Simulation summary

EAM (force field) run on Ti₅Ta (P6̄2m, hexagonal), uniaxial strain ε = -2.4% along [0001] finished: E_strain = 5.759 meV/atom, uniaxial stress (+ tensile, − compressive) = -4.239 GPa
rev-vdW-DF2 run on Ga3B3N4As2 (Amm2) finished: ΔH_f = 0.01 eV/atom
DFT (r2SCAN) run on TiPdGe (Pnma, orthorhombic), -0.5% biaxial strain parallel to (100) finished: N(E) within ~0.4 eV of E_F = 0.403 states/eV per atom, E_strain = 0.740 meV/atom, average in-plane stress (σ_xx + σ_yy)/2 (tensile > 0) = -1.468 GPa
DFT (r2SCAN) run on CoPtF₆ (P3̄1c, trigonal) finished: ΔH_f = -1.83 eV/atom
DFT (r2SCAN) run on FeCoC (P2/m, monoclinic), 90° spin spiral finished: N(E) within ~0.4 eV of E_F = 0.760 states/eV per atom, max. atomic spin moment m_s = 2.204 Bohr magnetons
r2SCAN+D3(BJ) run on ordered Ta₂Se₀.₂₅S₀.₇₅ (I4mm, tetragonal), at a pressure of 3 GPa finished: cell parameter a = 4.677 Å, c = 18.45 Å, crystallographic density D_x = 13.35 g cm⁻³, average nearest-neighbor distance ⟨d_NN⟩ = 2.588 Å, smallest first-neighbour distance of selenium = 2.624 Å, maximum distance from Se to its first-shell neighbors = 3.313 Å
DFT (LDA) run on B11 TiAg (P4/nmm, tetragonal) (remark: doubtful) finished: average Fermi velocity = 3.495 10⁵ m/s
hybrid DFT (HSE06) run on Cr₄ZrSe₈ (P3̄m1, trigonal), FM finished: theoretical bandgap energy = 0.00 eV